First-principles data

| compound | system | functional | remark | log10 of the relative uptake rate, Si$_{3}$N$_{4}$ vs. SiO$_{2}$, at 150 °C | log10 of the relative uptake rate, Si$_{3}$N$_{4}$ vs. SiO$_{2}$, at 250 °C | log10 of the relative uptake rate, Si$_{3}$N$_{4}$ vs. SiO$_{2}$, at 350 °C |
|---|---|---|---|---|---|---|
| surface pair a-Si$_{3}$N$_{4}$ (NH$_{2}$ at 4.3 nm⁻², NH at 4.3 nm⁻²) versus a-SiO$_{2}$ (OH at 4.1 nm⁻²) | initial uptake of HfI4 with no inhibitor, under 10 Pa of precursor | transition-state theory on optB88-vdW//r²SCAN+rVV10 (no better than guessing on published processes) | r2SCAN+rVV10 missed its lab check on sticking probabilities; first steps on ideal surfaces, not a film's selectivity; one patch of a glass that a learned potential made; the reference surface relaxed to a lower form; the slab has a lower form; this approach missed its lab check on selectivity; uptake on Si3N4 may be too high | 0.0 | 0.0 | 0.0 |